DFT results

1. CuAuIn3 [P2/m, #10]: DFT (r2SCAN) ⟨d⟩ from the Cu site to its 11 NNs 2.977 Å